First-principles data

amorphous WO3 with 4.1 OH per nm² (a model of tungsten's native oxide) versus amorphous SiO2 with 4.1 OH per nm², initial uptake of bis(cyclopentadienyl)dihydridomolybdenum with no inhibitor, precursor at 10 Pa by transition-state theory on optB88-vdW//r2SCAN+rVV10 (no better than guessing on published processes) (remark: r2SCAN+rVV10 missed its lab check on sticking probabilities; first steps on ideal surfaces, not a film's selectivity; one patch of a glass that a learned potential made; the slab has a lower form; this approach missed its lab check on selectivity; uptake on SiO2 may be too high) -> decades of uptake selectivity, oxidised W over SiO₂, at 350 °C 1.0